DFT results

According to a dielectric-dependent hybrid + SOC, the interface of BaZr0.25Hf0.75O3 with La0.5Bi0.5Ga0.25Lu0.75O3 on a (001) BaZr0.25Hf0.75O3 substrate has a ΔEv (first layer relative to the second layer) of -0.781 eV, a theoretical bandgap of the first layer of 5.51 eV and a theoretical bandgap of the second layer of 4.21 eV.

According to r²SCAN+rVV10 with HSE06 band edges, Cu3NbS4(110) with an InSb(110) overlayer has a ΔEv (film relative to the substrate) of 1.26 eV and a ΔEc (film relative to the substrate) of -1.23 eV.

At the r²SCAN+rVV10 with HSE06 band edges level, As2Se3(010) with a HgI2(001) overlayer shows a ΔEv (film relative to the substrate) of -0.620 eV and a ΔEc (film relative to the substrate) of -0.815 eV.

According to r²SCAN+rVV10, Pd(100) on a LaSF(001) substrate (remark: this method failed a lab check: work of separation) has a work of separation of 2.22 J m-2.

At the r²SCAN+rVV10 level, ZrSi2(010) on a ZrN(100) substrate shows a work of separation of 2.67 J m-2, a d_min (film–substrate) of 2.84 Å and a contact potential across the interface of 3.32 eV.

At the r²SCAN+rVV10 level, SrCu2O2(100) on a CdAs2(110) substrate shows a work of separation of 1.12 J m-2, a d_min (film–substrate) of 2.06 Å and an interfacial dipole of 0.0640 eV.

According to r²SCAN+rVV10, VIr3(110) on a TaNi2(001) substrate has a work of separation of 5.13 J m-2, a d_min (film–substrate) of 2.32 Å and a contact potential across the interface of -0.369 eV.

At the r²SCAN+rVV10 with HSE06 band edges level, Cs2TeCl6(110) with a Dy2O3(110) overlayer (remark: 4f levels left out) shows a ΔEv (film relative to the substrate) of 0.425 eV and a ΔEc (film relative to the substrate) of 2.73 eV.

At the r²SCAN+rVV10 with HSE06 band edges level, Ti5Te4(110)/SrO(100) (remark: this method failed a lab check: a barrier's change between two metals on one substrate) shows an n-SBH of 1.15 eV and a p-SBH of 3.62 eV.

According to r²SCAN+rVV10, R-3 MgTiO3(0001) on R-3m Ba3P2O8(0001), fit 2 has a work of separation of 1.40 J m-2, a d_min (film–substrate) of 1.98 Å and an interfacial dipole of -0.0337 eV.

At the r²SCAN+rVV10 level, Pd2Ge(10-11) on a RhSi(100) substrate shows a work of separation of 2.70 J m-2, a d_min (film–substrate) of 2.31 Å and a contact potential across the interface of -0.0409 eV.

According to r²SCAN+rVV10, MgTe(11-20) on a LiTa3O8(110) substrate has a work of separation of 0.400 J m-2, a d_min (film–substrate) of 1.97 Å and an interfacial dipole of 1.49 eV.

According to r²SCAN+rVV10, La2BiO2(101) on a RbLaO2(10-14) substrate has a d_min (film–substrate) of 2.35 Å and an interfacial dipole of 1.87 eV.

According to r²SCAN+rVV10 with HSE06 band edges, a bilayer with WSTe on top of Mo0.75W0.25Te2 has a ΔEc (top layer relative to the bottom layer) of 0.661 eV.

At the r²SCAN+rVV10 level, P212121 GeF2(100) on I-42m Cu2HgGeS4(110) shows a work of separation of 0.319 J m-2, a d_min (film–substrate) of 2.06 Å and an interfacial dipole of -0.449 eV.

At the r²SCAN+rVV10 with HSE06 band edges level, AgAlSe2(101) with a KHoS2(0001) overlayer (remark: 4f levels left out) shows a ΔEv (film relative to the substrate) of 1.98 eV and a ΔEc (film relative to the substrate) of 2.85 eV.